Simulation summary

Compound; Space group; Functional; CIELAB lightness; Redness (a*); CIE 1976 b* coordinate; C* value in CIELAB color space
hexagonal CaScIn; P63/mmc, No. 194; r2SCAN meta-GGA; 79; -4; 16; 16
VFeRhIr; I-4m2; r2SCAN meta-GGA; 84; -1; -2; 2
orthorhombic GdNiSi2; Cmcm, No. 63; r2SCAN meta-GGA; 75; 1; 3; 3
tetragonal CaMg9Ag2; I41/amd, No. 141; r2SCAN meta-GGA; 90; 1; -1; 1
monoclinic InSn; P21/m, No. 11; r2SCAN meta-GGA; 94; 0.00; -1; 1
orthorhombic Mg6PtAu2; Immm, No. 71; r2SCAN meta-GGA; 90; 2; -2; 2
monoclinic Sr3Pd4Si2; C2/m, No. 12; r2SCAN meta-GGA; 78; 3; 8; 9
monoclinic MgAg4Sb; C2/m, No. 12; r2SCAN meta-GGA; 87; 1; 2; 2
orthorhombic Ca2Ni5Zn5; Pmmm, No. 47; r2SCAN meta-GGA; 80; 1; 10; 10
MnRh3In2; P-3m1; r2SCAN meta-GGA; 76; 1; 4; 4
tetragonal MgV2Rh3; P4/mmm, No. 123; r2SCAN meta-GGA; 81; 2; 0.00; 2
tetragonal Ba2PdCu3Sn4; P-4m2, No. 115; r2SCAN meta-GGA; 75; 11; 9; 15
tetragonal Nb4Co4Si7; I4/mmm, No. 139; r2SCAN meta-GGA; 75; 2; 4; 4
Zr3RuGa3Ge2; P-62m; r2SCAN meta-GGA; 75; 2; 1; 2
orthorhombic Hf3Cu8; Pnma, No. 62; r2SCAN meta-GGA; 80; 2; 4; 4
UNi2Ge2; I4/mmm; r2SCAN meta-GGA; 73; 3; 10; 10